DFT results

r2SCAN with HSE06 band edges gives zirconium disilicide on silicon(110), with interfacial As (remark: this method failed a lab check: a barrier's change on adding atoms) an electron Schottky barrier of 0.378 eV and a hole Schottky barrier of 0.741 eV.

r2SCAN+rVV10 gives hexagonal cobalt(0001)/hexagonal boron nitride (0001) (remark: this method failed a lab check: work of separation) a separation work of 1.13 J m-2.

r2SCAN+rVV10 with HSE06 band edges gives a tetragonal CoPt(001) contact to cubic strontium oxide (100) (remark: this method failed a lab check: a barrier's change between two metals on one substrate) an electron Schottky barrier of 1.83 eV and a hole Schottky barrier of 2.94 eV.

r2SCAN+rVV10 with HSE06 band edges predicts that monoclinic bismuth vanadate (11-1)/fergusonite gadolinium niobate (110) (remark: 4f levels left out) has a VBO (BiVO4 relative to GdNbO4) of 0.723 eV and a CBO (BiVO4 relative to GdNbO4) of -1.33 eV.

r2SCAN+rVV10 with HSE06 band edges gives a fcc aluminum(110) contact to hexagonal gallium nitride (11-20), coincidence cell 2 (remark: this method failed a lab check: a barrier's change between two metals on one substrate) an electron Schottky barrier of 0.980 eV and a hole Schottky barrier of 2.22 eV. Experiment gives Al on GaN a Schottky barrier for electrons of 0.8 eV (n-type, chemically cleaned, air-exposed, SXPS) and a Schottky barrier for holes of 2.5 eV (chemically cleaned, air-exposed surface, SXPS).

r2SCAN+rVV10 predicts that orthorhombic thallium fluoroberyllate (001)/chalcopyrite CuBS2(103) has a separation work of 0.422 J m-2, a d_min (film–substrate) of 2.06 Å and an interface dipole of -0.990 eV.

r2SCAN+rVV10 with HSE06 band edges predicts that ε-GaSe(0001)/rhombohedral Ba3W2O9(11-23) has a VBO (GaSe relative to Ba3W2O9) of 1.96 eV and a CBO (GaSe relative to Ba3W2O9) of -1.18 eV.

r2SCAN+rVV10 with HSE06 band edges gives a cadmium iodide/tin disulfide heterobilayer a CBO (CdI2 relative to SnS2) of 1.37 eV.